ordered Cd0.5Hg0.5S0.25Se0.75 in R3m
functional: LDA
calculated energy separation between the highest filled and lowest empty states: 0.000 eV

Bi2Ni4Zr3Sb2 in Fmm2, neutral zirconium vacancy (site 1 of 2), 33-atom cell
functional: r2SCAN-L
calculated energy separation between the highest filled and lowest empty states: 0.000 eV

Ga2AlSb3 in Pmm2, Mg substituting for Ga (site 2 of 3), 25% Mg
functional: LDA
calculated energy separation between the highest filled and lowest empty states: 0.000 eV

AlGaIn4N6 in R3, lead substituting for indium (site 2 of 2), 1 in 8
functional: TPSSh
remark: doubtful: the moment doesn't fit the electron count, so bands are partly filled on this k-mesh
calculated energy separation between the highest filled and lowest empty states: 0.000 eV
net spin magnetic moment per cell: 0.500 μB
largest single-site spin moment (m_max): 0.090 μB

Co2P2O7 in C2/m, bismuth substituting for cobalt, 1 in 6
functional: PBEsol
calculated energy separation between the highest filled and lowest empty states: 0.000 eV

Y4CSn2 in I4/mmm, gallium substituting for tin, 1 in 10
functional: HSE06
calculated energy separation between the highest filled and lowest empty states: 0.000 eV

CsHSe in R3m, antimony substituting for selenium, 1 in 16
functional: mBEEF
remark: doubtful: the run may have ended in a false, metastable or unconverged electronic or spin state
calculated energy separation between the highest filled and lowest empty states: 0.000 eV

MgGaScO4 in R3m, silver substituting for magnesium, 1 in 4
functional: PBE0
calculated energy separation between the highest filled and lowest empty states: 2.430 eV
net spin magnetic moment per cell: 1 μB
largest single-site spin moment (m_max): 0.479 μB

rhombohedral graphite (C) in R-3m
functional: HSE06
remark: doubtful: the k-points may have missed a band edge, or a crossing of bands
calculated energy separation between the highest filled and lowest empty states: 0.066 eV

Al2Nb3C in P4132, boron substituting for carbon, 1 in 4
functional: HSE06
calculated energy separation between the highest filled and lowest empty states: 0.000 eV

GeS2 in P42/nmc, copper substituting for germanium, 1 in 8
functional: DD-RSH-CAM
calculated energy separation between the highest filled and lowest empty states: 0.000 eV

ordered In0.5Al0.5As0.5Sb0.5 in R3m
functional: PBEsol
calculated energy separation between the highest filled and lowest empty states: 0.000 eV